According to PBEsol+DMFT, NiPZn (F-43m) has a largest lasting magnetic moment of any d shell in the paramagnetic regime of 0.101 μ_B, a maximum short-time (τ = 0) d-shell moment of 0.959 μ_B and a QP mass enhancement of 1.389.
According to PBEsol+DMFT, YMnCo4 (F-43m) has a largest lasting magnetic moment of any d shell in the paramagnetic regime of 3.790 μ_B and a maximum short-time (τ = 0) d-shell moment of 3.900 μ_B.
According to PBEsol+DMFT, CSe₂TaV (P3m1) ((11-20) plane strained biaxially by +1.5%) has a largest lasting magnetic moment of any d shell in the paramagnetic regime of 0.095 μ_B, a maximum short-time (τ = 0) d-shell moment of 1.789 μ_B and a QP mass enhancement of 1.129.
According to PBEsol+DMFT, F₆NiSn (R-3) has a largest lasting magnetic moment of any d shell in the paramagnetic regime of 1.930 μ_B and a maximum short-time (τ = 0) d-shell moment of 1.948 μ_B.
At the PBEsol+DMFT level, Fe₃V (I4/mmm) shows a largest lasting magnetic moment of any d shell in the paramagnetic regime of 1.568 μ_B, a maximum short-time (τ = 0) d-shell moment of 2.272 μ_B and a QP mass enhancement of 3.187.
At the PBEsol+DMFT level, Al₂MoPt (P4/mmm) shows a largest lasting magnetic moment of any d shell in the paramagnetic regime of 0.400 μ_B, a maximum short-time (τ = 0) d-shell moment of 1.792 μ_B and a QP mass enhancement of 1.315.
According to PBEsol+DMFT, AgMnO₂ (C2/m) (+2% (100) biaxial strain, out-of-plane dimension fixed) (remark: not the ground state) has a largest lasting magnetic moment of any d shell in the paramagnetic regime of 3.916 μ_B and a maximum short-time (τ = 0) d-shell moment of 3.991 μ_B.
According to PBEsol+DMFT, Al₂Mn₇ (P-3m1) has a largest lasting magnetic moment of any d shell in the paramagnetic regime of 2.067 μ_B and a maximum short-time (τ = 0) d-shell moment of 2.663 μ_B.
At the PBEsol+DMFT level, HfPtRh (Imm2) (constrained to the TaRhPt lattice) shows a largest lasting magnetic moment of any d shell in the paramagnetic regime of 0.046 μ_B, a maximum short-time (τ = 0) d-shell moment of 1.209 μ_B and a QP mass enhancement of 1.061.
At the PBEsol+DMFT level, HfN₃TiV (P3m1) ((0001) plane strained biaxially by +1.6%) shows a largest lasting magnetic moment of any d shell in the paramagnetic regime of 1.716 μ_B and a maximum short-time (τ = 0) d-shell moment of 2.316 μ_B.
At the PBEsol+DMFT level, CdCu₄MgO₆ (Pmm2) shows a largest lasting magnetic moment of any d shell in the paramagnetic regime of 0.840 μ_B and a maximum short-time (τ = 0) d-shell moment of 0.938 μ_B.
According to PBEsol+DMFT, CMo₂N₂Zr (Imm2) has a largest lasting magnetic moment of any d shell in the paramagnetic regime of 0.162 μ_B, a maximum short-time (τ = 0) d-shell moment of 1.737 μ_B and a QP mass enhancement of 1.164.
At the PBEsol+DMFT level, TiMo2Ru (F-43m) (at 9 GPa) shows a largest lasting magnetic moment of any d shell in the paramagnetic regime of 0.058 μ_B, a maximum short-time (τ = 0) d-shell moment of 1.759 μ_B and a QP mass enhancement of 1.107.
At the PBEsol+DMFT level, AsO₄Ru (I4₁md) shows a largest lasting magnetic moment of any d shell in the paramagnetic regime of 0.803 μ_B and a maximum short-time (τ = 0) d-shell moment of 1.468 μ_B.
At the PBEsol+DMFT level, CoGaMn₂ (F-43m) ((111) plane strained biaxially by +1.6%) shows a largest lasting magnetic moment of any d shell in the paramagnetic regime of 3.346 μ_B and a maximum short-time (τ = 0) d-shell moment of 3.554 μ_B.
According to PBEsol+DMFT, AgCdTi₄ (P4/mmm) has a largest lasting magnetic moment of any d shell in the paramagnetic regime of 0.160 μ_B, a maximum short-time (τ = 0) d-shell moment of 1.693 μ_B and a QP mass enhancement of 1.190.